{"compound": "amorphous GeS2", "system": "one Ar atom, at one cell's bottleneck, centred 2.17 Å from the nearest atom of the undisturbed glass, closest contact Ar to S 3.23 Å", "method": "PBE0-D3(BJ) on r2SCAN+rVV10 geometries", "remark": "not checked against measurements; a learned potential made the glass; the top is approximate, as no saddle converged", "percolation barrier for permeation through the glass, measured from the free gas [eV]": 0.41, "overall diffusion barrier along the optimal minimum-energy path (MEP) through the glass, referenced to the lowest-energy site [eV]": 0.52}
{"compound": "vitreous Si4O5N2", "system": "one N2 molecule, at one cell's bottleneck, in a ring of 6 Si, 3 N and 3 O atoms, centred 2.06 Å from the nearest atom of the undisturbed glass, closest contact N to N 2.38 Å", "method": "r2SCAN on r2SCAN+rVV10 geometries", "remark": "not checked against measurements; a learned potential made the glass", "percolation barrier for permeation through the glass, measured from the free gas [eV]": 2.96, "overall diffusion barrier along the optimal minimum-energy path (MEP) through the glass, referenced to the lowest-energy site [eV]": 2.76}
{"compound": "sp²-hybridized amorphous BN", "system": "one H2 molecule, at one cell's bottleneck, in a ring of 7 B and 7 N atoms, centred 2 Å from the nearest atom of the undisturbed glass, closest contact H to N 1.93 Å", "method": "rev-vdW-DF2 on r2SCAN+rVV10 geometries", "remark": "not checked against measurements; the glass is a bond-switching model; for the intact gas, which may also react with the glass", "percolation barrier for permeation through the glass, measured from the free gas [eV]": 1.50, "overall diffusion barrier along the optimal minimum-energy path (MEP) through the glass, referenced to the lowest-energy site [eV]": 1.71}
{"compound": "amorphous silicon oxycarbide with 9% C and no H (modelled as Si42C10O64)", "system": "one CH4 molecule, at one cell's bottleneck, in a ring of 9 Si and 9 O atoms, centred 2.44 Å from the nearest atom of the undisturbed glass, closest contact H to O 2.21 Å", "method": "r2SCAN on r2SCAN+rVV10 geometries", "remark": "not checked against measurements; the glass is a bond-switching model", "percolation barrier for permeation through the glass, measured from the free gas [eV]": 0.89, "overall diffusion barrier along the optimal minimum-energy path (MEP) through the glass, referenced to the lowest-energy site [eV]": 0.99}
{"compound": "B/P co-doped amorphous silica (3 B and 2 P per 14 Si, Si28B6P4O75 supercell)", "system": "one Xe atom, at one cell's bottleneck, in a ring of 5 Si, 2 B and 7 O atoms, centred 2.01 Å from the nearest atom of the undisturbed glass, closest contact Xe to O 2.71 Å", "method": "r2SCAN+rVV10", "remark": "not checked against measurements; the glass is a bond-switching model; bonds of the glass change; counted from a lower form of the glass", "percolation barrier for permeation through the glass, measured from the free gas [eV]": 3.45, "overall diffusion barrier along the optimal minimum-energy path (MEP) through the glass, referenced to the lowest-energy site [eV]": 3.58, "zero-point contribution to the permeation barrier [eV]": 0.02}
{"compound": "fluorinated silicate glass (SiOF) containing 7 at.% F (Si36F8O68 cell)", "system": "one Kr atom, at one cell's bottleneck, in a ring of 11 Si and 11 O atoms, centred 1.65 Å from the nearest atom of the undisturbed glass, closest contact Kr to F 2.71 Å", "method": "r2SCAN+rVV10", "remark": "not checked against measurements; the glass is a bond-switching model", "percolation barrier for permeation through the glass, measured from the free gas [eV]": 1.34, "overall diffusion barrier along the optimal minimum-energy path (MEP) through the glass, referenced to the lowest-energy site [eV]": 1.62, "zero-point contribution to the permeation barrier [eV]": 0.02}
{"compound": "amorphous SiOCN containing 11 atomic percent hydrogen (modeled as Si40O40N18C10H14)", "system": "one NO molecule, at one cell's bottleneck, in a ring of 8 Si, 1 C, 2 N and 5 O atoms, centred 2.2 Å from the nearest atom of the undisturbed glass, closest contact O to H 2.24 Å", "method": "r2SCAN on r2SCAN+rVV10 geometries", "remark": "not checked against measurements; the glass is a bond-switching model; the search can miss sites where the gas takes an electron or reacts; the top is approximate, as no saddle converged", "percolation barrier for permeation through the glass, measured from the free gas [eV]": 0.27, "overall diffusion barrier along the optimal minimum-energy path (MEP) through the glass, referenced to the lowest-energy site [eV]": 0.38}
{"compound": "phosphosilicate glass (PSG) with P:Si = 1:8 (Si32P4O74 model)", "system": "one N2 molecule, at one cell's bottleneck, in a ring of 11 Si, 1 P and 12 O atoms, centred 2.09 Å from the nearest atom of the undisturbed glass, closest contact N to O 2.52 Å", "method": "PBE0-D3(BJ) on r2SCAN+rVV10 geometries", "remark": "not checked against measurements; the glass is a bond-switching model", "percolation barrier for permeation through the glass, measured from the free gas [eV]": 0.84, "overall diffusion barrier along the optimal minimum-energy path (MEP) through the glass, referenced to the lowest-energy site [eV]": 1.13}
{"compound": "porous methylated silica glass (SiCOH) containing two CH3 groups per three Si (modeled by Si27C18O45H54)", "system": "one H2 molecule, at one cell's bottleneck, centred 2.77 Å from the nearest atom of the undisturbed glass, closest contact H to H 2.72 Å", "method": "r2SCAN+rVV10", "remark": "not checked against measurements; the glass is a bond-switching model; the top is approximate, as no saddle converged", "percolation barrier for permeation through the glass, measured from the free gas [eV]": -0.04, "overall diffusion barrier along the optimal minimum-energy path (MEP) through the glass, referenced to the lowest-energy site [eV]": 0.04, "zero-point contribution to the permeation barrier [eV]": 0.03}
{"compound": "vitreous Zr2Al2O7", "system": "one He atom", "method": "r2SCAN on r2SCAN+rVV10 geometries", "remark": "not checked against measurements; a learned potential made the glass", "median activation energy of permeability for 5 model cells (peak of the lowest-barrier path across the glass, gas-phase reference) [eV]": 2.01, "energy barrier for diffusion along the easiest path through the glass (highest point minus lowest-energy site, median of 5 supercells) [eV]": 1.66}
{"compound": "organosilicate glass (SiCOH) with one methyl group to each Si (modelled as Si22C22O33H66)", "system": "one Ne atom, at one cell's bottleneck, centred 1.57 Å from the nearest atom of the undisturbed glass, closest contact Ne to H 2.44 Å", "method": "PBE0-D3(BJ) on r2SCAN+rVV10 geometries", "remark": "not checked against measurements; the glass is a bond-switching model; what the saddle joins is unconfirmed; the barrier is only a lower bound for its path; one of the path's saddles is unconfirmed, so the barrier may be too low", "percolation barrier for permeation through the glass, measured from the free gas [eV]": 0.21, "overall diffusion barrier along the optimal minimum-energy path (MEP) through the glass, referenced to the lowest-energy site [eV]": 0.29}
{"compound": "organosilicate glass (SiCOH) with 25% of its bridges as Si-CH2-Si (Si32C16O48H32 model)", "system": "one He atom, at one cell's bottleneck, in a ring of 7 Si, 1 C and 6 O atoms, centred 2.03 Å from the nearest atom of the undisturbed glass, closest contact He to O 2.25 Å", "method": "rev-vdW-DF2 on r2SCAN+rVV10 geometries", "remark": "not checked against measurements; the glass is a bond-switching model", "percolation barrier for permeation through the glass, measured from the free gas [eV]": 0.43, "overall diffusion barrier along the optimal minimum-energy path (MEP) through the glass, referenced to the lowest-energy site [eV]": 0.48}